Q: What does Boltzmann equation in r²SCAN give for Br₄Na₂Zn [Pnma]?
A: The mean width of the phonons, as a share of their frequency, at 300 K by the Boltzmann equation in r2SCAN is 7.56 %.

Task: estimate the Boltzmann equation in r²SCAN result for Bi2O2Se [I4/mmm].
Answer: mean width of the phonons, as a share of their frequency, at 300 K by the Boltzmann equation in r2SCAN 9.45 %

Q: What does Boltzmann equation in r²SCAN give for CuLaS₂ [P2₁/c]?
A: The mean width of the phonons, as a share of their frequency, at 300 K by the Boltzmann equation in r2SCAN is 8.91 %.

Q: What does Boltzmann equation in r²SCAN+rVV10 give for Cs₂S₇Sb₄ [C2/c]?
A: The mean width of the phonons, as a share of their frequency, at 300 K by the Boltzmann equation in r2SCAN is 9.39 %.

Task: estimate the Boltzmann equation in r²SCAN+rVV10 result for As2Te2S [R-3m].
Answer: mean width of the phonons, as a share of their frequency, at 300 K by the Boltzmann equation in r2SCAN 38.94 %

Q: What does Boltzmann equation in r²SCAN give for GdScO3 [P63cm] (temperature: 300, grain: 20)?
A: The mean width of the phonons, as a share of their frequency, at 300 K by the Boltzmann equation in r2SCAN is 1.61 % and the share of the lattice thermal conductivity that is tunnelling between modes at 300 K by the Boltzmann equation in r2SCAN is 5.74 %.

Task: estimate the Boltzmann equation in r²SCAN result for skutterudite cobalt triantimonide.
Answer: mean width of the phonons, as a share of their frequency, at 300 K by the Boltzmann equation in r2SCAN 0.35 %

Task: estimate the Boltzmann equation in r²SCAN+rVV10 result for Sn3Se4 [Pbam] (temperature: 300).
Answer: mean width of the phonons, as a share of their frequency, at 300 K by the Boltzmann equation in r2SCAN 3.53 % and share of the lattice thermal conductivity that is tunnelling between modes at 300 K by the Boltzmann equation in r2SCAN 13.77 %

Q: What does Boltzmann equation in r²SCAN give for CdCl₄Cu₂ [I4̄2m] (temperature: 300)?
A: The mean width of the phonons, as a share of their frequency, at 300 K by the Boltzmann equation in r2SCAN is 22.52 %.

Q: What does Boltzmann equation in r²SCAN give for KBrO₃ (potassium bromate) [R3m]?
A: The mean width of the phonons, as a share of their frequency, at 300 K by the Boltzmann equation in r2SCAN is 25.90 %.

Q: What does Boltzmann equation in r²SCAN give for InOSc₂ [P6₃/mmc] (temperature: 300)?
A: The mean width of the phonons, as a share of their frequency, at 300 K by the Boltzmann equation in r2SCAN is 0.73 % and the share of the lattice thermal conductivity that is tunnelling between modes at 300 K by the Boltzmann equation in r2SCAN is 0.60 %.

Task: estimate the Boltzmann equation in r²SCAN+rVV10 result for GaPrTe₂ [Cmcm] (temperature: 300).
Answer: mean width of the phonons, as a share of their frequency, at 300 K by the Boltzmann equation in r2SCAN 1.06 % and share of the lattice thermal conductivity that is tunnelling between modes at 300 K by the Boltzmann equation in r2SCAN 2.04 %

Task: estimate the Boltzmann equation in r²SCAN+rVV10 result for Bi₂GeTe₄ [R3̄m].
Answer: mean width of the phonons, as a share of their frequency, at 300 K by the Boltzmann equation in r2SCAN 8.70 %

Q: What does Boltzmann equation in r²SCAN+rVV10 give for As₃Rb₂ [Fmmm]?
A: The mean width of the phonons, as a share of their frequency, at 300 K by the Boltzmann equation in r2SCAN is 18.36 %.

Task: estimate the Boltzmann equation in r²SCAN result for Rb₂S₄Te [P2₁/c] (temperature: 300).
Answer: mean width of the phonons, as a share of their frequency, at 300 K by the Boltzmann equation in r2SCAN 13.99 %

Q: What does Boltzmann equation in r²SCAN give for CaGeTe₂ [R3̄m] (temperature: 300)?
A: The mean width of the phonons, as a share of their frequency, at 300 K by the Boltzmann equation in r2SCAN is 26.50 %.

Q: What does Boltzmann equation in r²SCAN give for BiCaCl₆K [P3̄1c]?
A: The mean width of the phonons, as a share of their frequency, at 300 K by the Boltzmann equation in r2SCAN is 9.55 %.

Task: estimate the Boltzmann equation in r²SCAN result for HgMg₂Te₃ [Cc].
Answer: mean width of the phonons, as a share of their frequency, at 300 K by the Boltzmann equation in r2SCAN 2.59 % and mean lattice thermal conductivity in r2SCAN at 300 K 1.36 W/(m K)

Task: estimate the Boltzmann equation in r²SCAN result for AsSSc [Pnma] (temperature: 300).
Answer: mean width of the phonons, as a share of their frequency, at 300 K by the Boltzmann equation in r2SCAN 0.95 % and share of the lattice thermal conductivity that is tunnelling between modes at 300 K by the Boltzmann equation in r2SCAN 2.29 %

Q: What does Boltzmann equation in r²SCAN give for CuAuS [Pbcm] (temperature: 300)?
A: The mean width of the phonons, as a share of their frequency, at 300 K by the Boltzmann equation in r2SCAN is 14.18 %.

Q: What does Boltzmann equation in r²SCAN+rVV10 give for GeTe₃Tl₃ [P1̄]?
A: The mean width of the phonons, as a share of their frequency, at 300 K by the Boltzmann equation in r2SCAN is 11.27 %.

Q: What does Boltzmann equation in r²SCAN give for Ag₂HgS₃SnTe [P1] (temperature: 300)?
A: The mean width of the phonons, as a share of their frequency, at 300 K by the Boltzmann equation in r2SCAN is 8.93 %.

Task: estimate the Boltzmann equation in r²SCAN result for CsAg3Te3 [Pm-3n].
Answer: mean width of the phonons, as a share of their frequency, at 300 K by the Boltzmann equation in r2SCAN 24.29 %

Task: estimate the Boltzmann equation in r²SCAN+rVV10 result for InSbSe₄ [P2/m] (temperature: 300).
Answer: mean width of the phonons, as a share of their frequency, at 300 K by the Boltzmann equation in r2SCAN 1.99 % and share of the lattice thermal conductivity that is tunnelling between modes at 300 K by the Boltzmann equation in r2SCAN 2.32 %